Computed values

At the r²SCAN level, Pt diffusion along the coincidence interface of Ru(0001) with Ti-terminated TiN(111) (matched at 16:13 surface cells, rotated by 13.9°, TiN strained by 0.3% and 0.3%) (remark: this method missed its lab check; an idealized interface) shows a migration barrier of the Pt_Ru–V_Ru complex in the [2-1-10] direction of 2.43 eV and a migration barrier of the Pt_Ru–V_Ru complex in the [01-10] direction of 2.43 eV.